{"formula": "L1₂-ordered Pt₃Ag", "case": "Pb_{Ag}, 1 of 8 replaced", "xc": "MS2", "density of states within about 0.4 eV of the Fermi level [states/eV per atom]": 0.854}
{"formula": "Ru₄Ni₃", "sg": "C2/m", "xc": "PET-OMat-S (machine-learned potential)", "lowest optical phonon at the zone centre (negative if imaginary) [cm⁻¹]": 113.8}
{"formula": "ordered Sr₀.₇₅Ca₀.₂₅Se", "sg": "Pm3̄m", "case": "Ag_{Sr}, 1 of 12 replaced", "xc": "DFT (PBEsol)", "lattice constant a [Å]": 6.092, "mean distance from the doped site to its 6 nearest neighbours [Å]": 2.936, "change in volume per atom [%]": -1.911}
{"formula": "ScAl₅N₆", "sg": "P3m1", "case": "Ge_{Al} (site 1 of 5), 1 of 20 replaced", "xc": "SevenNet-l3i5 (machine-learned potential)", "substitution energy [eV]": 2.56}